DFT results

We ran harmonic transition-state theory on optB88-vdW//rev-vdW-DF2 on the reaction BF* → B* + F* on Mo(321) (remark: the same calculation in rev-vdW-DF2 missed its lab check on barriers) and found that its log10 of the forward rate constant in s⁻¹ (200 °C) is 5.9, its log10 of the forward rate constant in s⁻¹ (300 °C) is 7.0, its log10 of the forward rate constant in s⁻¹ (400 °C) is 7.8 and its log10 of the backward rate constant in s⁻¹ (300 °C, per site at unit coverages) is 3.3.
We ran harmonic transition-state theory on RPBE//rev-vdW-DF2 on the surface reaction CH3CHCH_ads → CH3CCH_ads + H_ads on single-crystal Rh(111) and found that its log10 of the forward rate constant in s⁻¹ (200 °C) is 10.5, its log10 of the forward rate constant in s⁻¹ (300 °C) is 10.9, its log10 of the forward rate constant in s⁻¹ (400 °C) is 11.2 and its log10 of the backward rate constant in s⁻¹ (300 °C, per site at unit coverages) is 6.8.
When N2_ad → 2 N_ad on Ir(211) with a preadsorbed F layer of 11.0 atoms nm⁻² (cell cross-section 1.09 nm^2) is calculated with harmonic transition-state theory on RPBE//rev-vdW-DF2 (remark: the layer rearranges into a higher form than its reference, and a lower one may exist; the barrier may be too high, as the path starts above the reactants' lowest state; the reactant is unbound in this method, so this means little), the log10 of the forward rate constant in s⁻¹ (200 °C) is -15.3, the log10 of the forward rate constant in s⁻¹ (300 °C) is -10.6 and the log10 of the forward rate constant in s⁻¹ (400 °C) is -7.3.
When the surface reaction CH3C(CH2)CC(CH2)CH3_ads → CH3C(CH)CC(CH2)CH3_ads + H_ads on single-crystal Ru(10-11) is calculated with harmonic transition-state theory on rev-vdW-DF2 (remark: this method missed its lab check on barriers), the log10 of the forward rate constant in s⁻¹ (200 °C) is 11.6, the log10 of the forward rate constant in s⁻¹ (300 °C) is 11.9, the log10 of the forward rate constant in s⁻¹ (400 °C) is 12.2 and the log10 of the backward rate constant in s⁻¹ (300 °C, per site at unit coverages) is 7.0.
When the reaction Ta((CH3)3CN)(N(CH3)2)3* → Ta(N(CH3)2)3* + (CH3)3CN* on Si-terminated TaSi2(10-12) is calculated with harmonic transition-state theory on RPBE//rev-vdW-DF2 (remark: the reactant is unbound in this method, so this means little), the log10 of the forward rate constant in s⁻¹ (200 °C) is -5.6, the log10 of the forward rate constant in s⁻¹ (300 °C) is -2.5 and the log10 of the forward rate constant in s⁻¹ (400 °C) is -0.3.
We ran harmonic transition-state theory on RPBE//rev-vdW-DF2 on the reaction cod* → cyclo[CH2CH2CHCHCH2CHCHCH]* + H* on Cu(111) (cod: 1,5-cyclooctadiene) (remark: the reactant is unbound in this method, so this means little) and found that its log10 of the forward rate constant in s⁻¹ (200 °C) is 0.6, its log10 of the forward rate constant in s⁻¹ (300 °C) is 2.7 and its log10 of the forward rate constant in s⁻¹ (400 °C) is 4.2.
When the surface reaction MoOI2(a) → MoI2(a) + O(a) on the Si termination of hexagonal MoSi2(10-11) is calculated with harmonic transition-state theory on optB88-vdW//rev-vdW-DF2 (remark: the same calculation in rev-vdW-DF2 missed its lab check on barriers), the log10 of the forward rate constant in s⁻¹ (200 °C) is 2.3, the log10 of the forward rate constant in s⁻¹ (300 °C) is 4.2, the log10 of the forward rate constant in s⁻¹ (400 °C) is 5.5 and the log10 of the backward rate constant in s⁻¹ (300 °C, per site at unit coverages) is 7.5.